{"formula": "ordered Mg0.125Cd0.25Zn0.625O", "sg": "Pm, no. 6", "xc": "LDA", "remark": "doubtful: it includes the strain energy of another functional's geometry", "energy relative to the composition-weighted average of Mg3Zn5O8 and Cd3Zn5O8 in their Pm forms [meV per atom]": -6.609}